Simulation summary

tetragonal FeGa3 (iron trigallide) (P4_2/mnm), Fe-site vacancy by r²SCAN with HSE06 band edges (remark: further charges may be stable) → E_ZPL (hole capture, initial charge -1) 0.50 eV, lattice relaxation energy for hole capture by the -1 charge state 0.09 eV, emission maximum assuming radiative hole capture by a center of charge -1 0.41 eV, 300 K emission peak width (FWHM) for capture of a VBM hole by the -1 charge state 0.16 eV
FePd7 (Fm-3m), (111) surface, ending in 4 Pd over FePd3 and, on the other side, ending in FePd3 over 4 Pd by r2SCAN → mean surface energy γ 1.55 J m⁻², mean tensile surface stress τ (in-plane average) 2.2 N/m
ZnGa2GeN4 (I-42m), Ge vacancy by r²SCAN with HSE06 band edges (remark: further charges may be stable) → number of unpaired electrons in the +4 charge state 0.00, number of unpaired electrons in the +3 charge state 1, number of unpaired electrons in the +2 charge state 0.00, number of unpaired electrons in the +1 charge state 1, number of unpaired electrons in the 0 charge state 0.00, number of unpaired electrons in the -1 charge state 3
orthorhombic HfO2 (hafnium dioxide) (Pca2_1), Mg–vacancy complex (Mg_Hf–V_O) by r2SCAN (remark: the host may rearrange around Mg_Hf–v_O(+2)) → E(2+/0) - E_VBM 0.26 eV